Calculated properties

[ωB97M-V//ωB97X-D3(BJ)] gaseous WH2Cl2, name: dichlorodihydridotungsten (remark: not checked against measurements): vertical ionization potential = 8.55 eV, adiabatic ionization energy (AIE) = 8.24 eV, electron affinity (vertical) = 1.40 eV, EA_ad = 1.82 eV, anion vertical detachment energy = 2.24 eV
[r²SCAN] non-crystalline In-Zn oxide of metal composition In:Zn = 1:1, In atom (bonded to 5 O; 3.78 Å from the defect) at an O vacancy holding one H (charge +1; as H on metal; the missing O was bonded to 3 In and 1 Zn; nearest metals Zn at 1.9 Å, In at 2.2 Å, In at 2.6 Å, In at 2.7 Å and Zn at 2.7 Å) (remark: not checked against measurements; a learned potential made the glass; without the cell's charged background, about 0.2 eV higher per unit of positive charge; with the core hole its sign may differ): ΔE_B(In 1s, initial state) with respect to the pristine-film In average = 0.41 eV, In 1s binding energy shift in the initial-state approximation, relative to the same atom without the defect = 0.03 eV